{"formula": "interstitial H near the interface of SiO2 on Si(001) (model 2)", "case": "1.3 Å into the Si from interface 1, bonded to 2 Si at charge +1, bonded to 1 Si at charge -1, Fermi level at the VBM of Si, against H2 molecules", "xc": "HSE06 hybrid DFT", "remark": "one site in one model; not checked against measurements", "ΔHf (q = +1) [eV]": 0.27, "ΔHf (q = 0) [eV]": 0.82, "ΔHf (q = -1) [eV]": 1.71}
{"formula": "CHC(O)CCHC* on Ir(100)", "xc": "optB88-vdW//rev-vdW-DF2", "remark": "the same calculation in rev-vdW-DF2 missed its lab check", "formation energy (gas-phase references: CH4, H2O, H2) [eV]": 5.06}
{"formula": "V_O+H complex in a-InWO with In:W = 14:1", "case": "site-averaged, Fermi level at the conduction band minimum (n-type limit), ½O2 and ½H2 references", "xc": "HSE06 hybrid DFT", "remark": "a learned potential made the glass; not checked against measurements; single trapped electrons weren't searched, and may be lower in hybrids; some of its traps are shallow in r2SCAN, and may ionise in a larger cell; at some sites another trap is over 1 eV lower", "charged-state formation energy (q = -1) [eV]": 4.98}
{"formula": "Al(C2H5)(CH3O) on the Al-terminated (110) surface of D0₂₃ ZrAl3", "xc": "r2SCAN+rVV10//rev-vdW-DF2", "remark": "the same calculation in rev-vdW-DF2 missed its lab check", "energy of formation from Al(s), CH4(g), H2O(g) and H2(g) [eV]": 0.24}
{"formula": "N on O's site near the interface of SiO2 on the polar faces of GaN", "case": "1.3 Å into the amorphous SiO2 from interface 1, the Ga face, (0001), of GaN against SiO2, at a site bonded to 1 Ga + 1 Si, Fermi level at the VBM of GaN, against N2 molecules and O2 molecules", "xc": "HSE06 hybrid DFT", "remark": "one site in one model; includes a wider rearrangement of the stack; not checked against measurements", "ΔHf (q = +2) [eV]": 3.25}
{"formula": "CHCHCCH adsorbed on Pt(111)", "xc": "rev-vdW-DF2", "remark": "this method missed its lab check", "formation energy with CH4(g) and H2(g) as reference states [eV]": 4.26}
{"formula": "chlorine substituting for oxygen in amorphous In2O3", "case": "site: O, original bonds: In 2.10/2.18/2.21/2.22 Å, Fermi level: CBM, reference states: ½Cl2 and ½O2", "xc": "DD-PBE0", "remark": "a learned potential made the glass; not checked against measurements; one site in one model; includes a lasting rearrangement of the glass", "charged-state formation energy (q = +1) [eV]": 1.11}
{"formula": "OH/Mo3Si(110) (Si-terminated, Si precoverage 17.7 nm⁻²)", "case": "slab cell with a surface area of 1.35 nm²", "xc": "optB88-vdW//rev-vdW-DF2", "remark": "the same calculation in rev-vdW-DF2 missed its lab check on clean surfaces; the search may have missed a lower arrangement of the layer", "formation energy with H2O(g) and H2(g) as reference states [eV]": -1.17, "E_ads − E_ads(clean surface), positive if weaker [eV]": -0.31}